According to r2SCAN, Zn0.67Mg0.33O:Ge with compensating cation vacancies, layered hexagonal with the layers fixed flat, cation-site fractions 4.17% Ge and 4.17% vacant (zero pressure, one Zn28Mg16Ge2O48 SQS) (remark: not checked against measurements) has an E − Ewz of 22.1 meV per formula unit.

At the LDA level, layered hexagonal (held flat) GaN with Mg on 37.5% of the cation sites and W on 12.5% of the cation sites (stress-free, one quasi-random Ga24Mg18W6N48 cell) (remark: not checked against measurements; an electronic state is unsure) shows an E − Ewz of 101.5 meV per formula unit.

At the PBEsol level, zinc blende ZnS (stress-free) (remark: not checked against measurements) shows an E − Ewz of -5.6 meV per formula unit.

According to r2SCAN, ZB BeO containing 4.17% zinc (cation basis) (zero pressure, one Be46Zn2O48 SQS) (remark: not checked against measurements) has an E − Ewz of 13.3 meV per formula unit.

According to LDA, planar-constrained layered-hexagonal Al0.67Sc0.33N:P (P on 2.08% of anion sites) (zero pressure, one Al32Sc16PN47 SQS) (remark: not checked against measurements) has an E − Ewz of 72.4 meV per formula unit.

According to LDA, (Li, Si) co-doped layered hexagonal AlN with 8.33% Li and 16.7% Si on the cation sites, layers held flat (zero pressure, one Al36Si8Li4N48 SQS) (remark: not checked against measurements) has an E − Ewz of 212.3 meV per formula unit.

According to HSE06 on r2SCAN+rVV10 geometries, ZB ZnS containing 41.7% magnesium (cation basis) (zero pressure, one Zn28Mg20S48 SQS) (remark: not checked against measurements) has an E − Ewz of 4.5 meV per formula unit.

At the LDA level, rs-AlN with 8.33 cation% Be and 8.33 cation% Sn (zero pressure, one Al40Be4Sn4N48 SQS) (remark: the same calculation in r2SCAN+rVV10 missed its lab check) shows an E − Ewz of 276.5 meV per formula unit.

At the r2SCAN level, zinc blende ZnO doped with Ga on 12.5% of cation sites, charge-compensated by cation vacancies on 6.25% of cation sites (zero pressure, one Zn39Ga6O48 SQS) (remark: not checked against measurements) shows an E − Ewz of 26.3 meV per formula unit.

According to r2SCAN+rVV10, nonpolar layered hexagonal Al0.75Sc0.25N with its layers held flat and silicon substituting for 4.17% of the cations and carbon for 4.17% of the anions (zero pressure, one Al34Sc12Si2C2N46 SQS) (remark: not checked against measurements) has an E − Ewz of 141.5 meV per formula unit.

According to r2SCAN+rVV10, rock salt AlN with Be on 8.33% of the cation sites and Hf on 8.33% of the cation sites (stress-free, one quasi-random Al40Be4Hf4N48 cell) (remark: this method missed its lab check) has an E − Ewz of 264.1 meV per formula unit.

At the LDA level, rs-AlN with 12.5 cation% Zn and 12.5 cation% Ge (zero pressure, one Al36Zn6Ge6N48 SQS) (remark: the same calculation in r2SCAN+rVV10 missed its lab check) shows an E − Ewz of 346.9 meV per formula unit.

According to r2SCAN, rock salt ZnO with Ga on 4.17% of the cation sites and compensating vacancies on 2.08% of the cation sites (stress-free, one quasi-random Zn45Ga2O48 cell) (remark: the same calculation in r2SCAN+rVV10 missed its lab check) has an E − Ewz of 178.6 meV per formula unit.

According to r2SCAN, (Sr, Hf) co-doped layered hexagonal GaN with 12.5% Sr and 12.5% Hf on the cation sites, layers held flat (zero pressure, one Ga36Sr6Hf6N48 SQS) (remark: not checked against measurements) has an E − Ewz of 334.8 meV per formula unit.

At the PBEsol level, rs-Al0.67Sc0.33N with 4.17 cation% Ca and 4.17 cation% Hf (zero pressure, one Al28Sc16Hf2Ca2N48 SQS) (remark: the same calculation in r2SCAN+rVV10 missed its lab check) shows an E − Ewz of 19.1 meV per formula unit.